Calculated properties

## Pd9ZnBi2 (P4/mmm)
r2SCAN results
bulk modulus: 151 GPa

## Ta2Al4C5 (R-3m)
r2SCAN results
bulk modulus: 223 GPa

## Pd6InSb (P-6m2)
r2SCAN results
bulk modulus: 163 GPa

## SrMgZnAl2 (Imm2)
r2SCAN results
bulk modulus: 51 GPa